With r²SCAN+rVV10, we obtain for WC-type ruthenium monoboride an enthalpy of formation of -0.36 eV/atom. With r²SCAN, we obtain for Cr<sub>5</sub>Al<sub>2</sub>C<sub>3</sub> [R-3m] an enthalpy of formation of -0.09 eV/atom.